{"compound": "Na3Sr2CaSb2Bi", "space_group": "No. 38", "method": "DFT (PBEsol)", "electron effective mass m* [m_0]": 0.10}
{"compound": "vanadyl phosphate (VPO5)", "space_group": "No. 129", "method": "DFT (r2SCAN)", "electron effective mass m* [m_0]": 2.20}